According to rev-vdW-DF2, Ta(N(CH3)2)2N adsorbed on N-terminated ε-TaN(10-11) has a shortest bond from adsorbate Ta to surface N of 2.26 Å, a shortest bond from adsorbate Ta to surface Ta of 2.75 Å, a shortest bond from adsorbate N to surface Ta of 2.06 Å, a longest Ta-N bond length within the adsorbate of 2.20 Å and a longest C-N bond length within the adsorbate of 1.49 Å.